Simulation summary

A-type lanthanum sesquioxide, La-site Al (Al_La), charge +1, spin 1/2, about Cs symmetry, nucleus: La with 7 O at 2.32 to 2.67 Å, 2.67 Å from the atom with the most spin; r²SCAN on HSE06 geometries (remark: the isotropic part lacks core polarization); ¹³⁹La isotropic hyperfine coupling constant: 6.13 MHz; anisotropic HF constant b of ¹³⁹La (defined by A∥ = a + 2b): 29.0 MHz